r²SCAN gives Li2MnN2 (space group P-3m1) a length of lattice vector a of 3.000 angstrom and a unit-cell parameter c of 5.303 angstrom.

GGA-PBEsol gives NaLiCu2O2 (space group Immm) a formation energy from the elements of -1.04 eV/atom.

GGA-PBE predicts that a free-standing 2D crystal of MgSnI₆ has an ionization potential (IP) of 6.42 eV.

r²SCAN predicts that half-Heusler YAuSn(110) surface (11.7 Å film) has an average nearest-neighbor distance of 2.856 angstrom, a height difference between the highest and lowest nuclei in the film of 9.904 angstrom and a shortest interatomic distance of 2.773 angstrom.

GGA-PBE predicts that a neutral Cd-on-Te antisite in wurtzite CdTe (space group P63mc) (36-atom cell, Te-rich) has a ΔEf of 3.75 eV.

GGA-PBE predicts that W₄Re(100) surface (space group C2/m) (6.5 Å film) has a computed band gap of 0.00 eV.

GGA-PBE gives IrSnO₄(100) surface (space group Cmmm) (10.0 Å film) (remark: doubtful) a DOS near EF (about ±0.2 eV) of 0.629 states/eV per atom, a spin polarisation in the vicinity of the Fermi level of 7.62 % and a largest local spin magnetic moment μ_spin of 0.212 μ_B.

LAK gives orthorhombic BaCl₂(001) surface (9.4 Å film) an EA of 1.29 eV.

GGA-PBEsol gives Ga₂InAsSb₂(100) surface (space group I4̄m2) (11.0 Å film) a DOS near EF (about ±0.2 eV) of 0.389 states/eV per atom.

GGA-PBEsol gives the (11-20) surface of WC-type NbN (space group P-6m2) (5.9 Å film) a surface energy per unit area of 3.17 J m⁻².

PBE+D3(BJ) predicts that a free-standing 2D crystal of TlGaSSe (space group P3m1) (2 layers) has a cleavage energy Ecl of 0.34 J m⁻².

revPBE gives a slab model of the (001) surface of Li₂AgSn₂ (about 10 Å thick (on the ordered crystal's own axes), with Cd for the outermost Li) (remark: doubtful) a DOS near EF (about ±0.2 eV) of 0.530 states/eV per atom.

GGA-PBE predicts that In4N3Sb (space group Pmm2) has a ρ of 6.600 g cm⁻³, an average nearest-neighbor distance of 2.284 angstrom, a length of lattice vector a of 3.569 angstrom, a length of lattice vector b of 8.065 angstrom, a unit-cell parameter c of 5.447 angstrom and an average distance from N to its 4 nearest neighbors of 2.222 angstrom.

GGA-PBE predicts that NiSi(001) surface (space group Pmmn) (9.4 Å film) has a DOS near EF (about ±0.2 eV) of 0.452 states/eV per atom.

GGA-PBE predicts that Ge substituting for Ga (GeGa) in corundum-type Ga₂O₃ (25% Ge) has a length of lattice vector a of 5.140 angstrom, a unit-cell parameter c of 13.87 angstrom, a doped-site bond distance d_avg, averaged over the 6 nearest neighbours of 2.109 angstrom and an atomic volume change ΔΩ/Ω0 of 4.684 %.

SevenNet-0+D3(BJ) (machine-learned potential) gives a neutral H interstitial in Cu2GaAlO4 (space group C2/m) (under +2.4% of biaxial strain in the (10-10) plane, 32-atom cell, from the pure elements) a ΔEf of 0.60 eV.

GGA-PBEsol gives B2 NiAl(110) surface (16.4 Å film) (remark: doubtful: it includes the strain energy of another functional's geometry) a surface energy per unit area of 1.86 J m⁻².

PBE+D3(BJ) predicts that a free-standing 2D crystal of NbSSe (space group P3̄m1) (3 layers) has an average nearest-neighbor distance of 2.508 angstrom, a thickness excluding van der Waals radii of 15.50 angstrom and an average spacing between adjacent layers of 6.127 angstrom.

GGA-PBE gives Hf3ZrN4 (space group Pm-3m) a formation energy from the elements of -1.71 eV/atom.

WC predicts that a neutral H interstitial in zinc-blende GaN (space group F-43m) (32-atom cell, Ga-rich) (remark: doubtful: it includes the strain energy of another functional's geometry) has a ΔEf of 2.48 eV.

DFT-LDA predicts that FeB-type TiSi(001) surface (7.5 Å film) has a DOS near EF (about ±0.2 eV) of 1.009 states/eV per atom.

PBE+D3(BJ) gives Bi2Sb4Se3Te6 (space group C2/m) a formation energy from the elements of -0.23 eV/atom.

GGA-PBEsol predicts that CsNaK₂Cl₄ (space group Amm2) (remark: doubtful: the cell and its end members may not have kept one structure) has an energy relative to the composition-weighted average of CsKCl₂ and NaKCl₂ in their Cmcm forms of 36.31 meV per atom.

r²SCAN gives Pb substituting for Pt in Fe6PtPd (space group P4/mmm) (1 in 4) (remark: doubtful: it includes the strain energy of another functional's geometry) a substitution energy of 2.53 eV.